DFT results

According to GGA-PBEsol, CHfMoP (space group P3m1, trigonal) has an energy of formation of -0.54 eV/atom.

According to r²SCAN, Mo3N4Nb (space group P-6m2, hexagonal) has an energy of formation of -0.69 eV/atom.

At the PET-OMAD-S (machine-learned potential) level, MgPb3Se4 (space group Pm-3m, cubic) shows an energy of formation of -0.64 eV/atom.

According to PBEsol+SOC, ordered Nb0.5Ta0.5W (space group Cmm2, orthorhombic) (remark: doubtful: it includes the strain energy of another functional's geometry) has an energy of formation of -0.05 eV/atom.

At the r²SCAN level, Ni2PtTi (space group Fm-3m, cubic) shows an energy of formation of -0.47 eV/atom.

According to WC, Nb2GaC MAX phase (space group P63/mmc) (remark: doubtful: it includes the strain energy of another functional's geometry) has an energy of formation of -0.61 eV/atom.

At the r²SCAN level, Ba2N2Zn (space group I4/mmm, tetragonal) (remark: doubtful) shows an energy of formation of -0.64 eV/atom.

According to r²SCAN, AlMoNbTi (space group F-43m, cubic) has an energy of formation of -0.29 eV/atom.

At the GGA-PBE level, C2VW (space group Pmm2, orthorhombic) (remark: doubtful: it includes the strain energy of another functional's geometry) shows an energy of formation of -0.12 eV/atom.

At the DFT-LDA level, Co2RhTa (space group P4/mmm, tetragonal) shows an energy of formation of -0.41 eV/atom.

At the GGA-PBEsol level, P2Pd2Sr (space group I4/mmm, tetragonal) shows an energy of formation of -0.89 eV/atom.

At the GGA-PBE level, L12 Pd3Sn shows an energy of formation of -0.50 eV/atom.